Simulation summary

compound & symmetry & functional & formation energy per atom [eV per atom] \\
\hline
CsBrCl$_2$ & P6$_3$/mmc & GGA-PBEsol & -1.2 \\